the reaction Mo(Cp)* + H* → Mo* + CpH* on Mo(111) was studied in rev-vdW-DF2 (remark: this method puts whole depositions too far uphill), where its reaction energy relative to isolated adsorbed species, without coadsorbate interactions equals 1.14 eV.
Within r²SCAN+rVV10//rev-vdW-DF2, OSiO* → SiO* + O* on Rh(111) (remark: not checked against measurements; the slab's lower magnetic state isn't used) is found to have a reaction energy relative to isolated adsorbed species, without coadsorbate interactions of 0.01 eV.
cyclo[CCHCH(O)CH₂CH₂CH]* → cyclo[CCCH₂CH₂CH(O)CH]* + H* on Ru(0001) was studied in r²SCAN+rVV10//rev-vdW-DF2 (remark: not checked against measurements), where its reaction energy relative to isolated adsorbed species, without coadsorbate interactions equals -0.30 eV.
Within rev-vdW-DF2//r²SCAN+rVV10, the reaction [C5H7O2]* + HfCp(NMe2)3 → NMe2* + [C5H7O2]Hf(C5H5)(NMe2)2* (HfCp(NMe2)3 = (cyclopentadienyl)tris(dimethylamido)hafnium) at a full inhibitor layer of acetylacetone (enol) (bound by Hacac → C5H7O2* + ½ H2; 2.7 per nm²) on clean Cu(111) (1.48 nm² cell) (remark: not checked against measurements; a product has no bond to the surface, and might desorb) is found to have a ΔE, separated reactants → adsorbed products of -1.42 eV.
The reaction [C2H3O2]* + Hf(NMe2)4 → NMe2* + [C2H3O2]Hf(NMe2)3 (Hf(NMe2)4 = tetrakis(dimethylamido)hafnium) at a full inhibitor layer of acetic acid (bound by AcOH + OH* → C2H3O2* + H2O; 0.7 per nm²) on amorphous SiO₂ with a methylated surface, used as a model of SiOCH, having 2.8 Si-CH₃ and 1.4 OH per square nanometer (1.45 nm² cell) was studied in HSE06-D3(BJ)//r²SCAN+rVV10 (remark: not checked against measurements; one patch of a glass that a learned potential made; the slab may have a lower form), where its reaction energy from the separated reactants to the separated products equals -0.82 eV.
Within HSE06-D3(BJ)//r²SCAN+rVV10, the reaction Ge2H6 → GeH2(GeH3)* + H* on clean Si(100)-p(2×2) with buckled dimers (1.18 nm² cell) (remark: not checked against measurements) is found to have a ΔE, separated reactants → adsorbed products of -2.56 eV.
The reaction MoCl5 → MoCl4* + Cl* at a full inhibitor layer of butylphosphonic acid (bound by BuPO3H2 → PC4H10O3* + ½ H2; 5.6 per nm²), less one molecule per cell, on clean (100) surface of TiN (1.78 nm² cell) was studied in r²SCAN+rVV10 (remark: not checked against measurements; a product has no bond to the surface, and might desorb), where its ΔE, separated reactants → adsorbed products equals -2.10 eV.
Within optB88-vdW//r²SCAN+rVV10, the reaction MoO2Cl2 → MoO2Cl2* (between the inhibitors) at a full inhibitor layer of pyridine (bound by pyridine → C5H4N* + ½ H2; 4.7 per nm²), less one molecule per cell, on clean W(110) (1.48 nm² cell) (remark: not checked against measurements; the inhibitors move aside, over an unknown barrier) is found to have a ΔE, separated reactants → adsorbed products of -3.33 eV.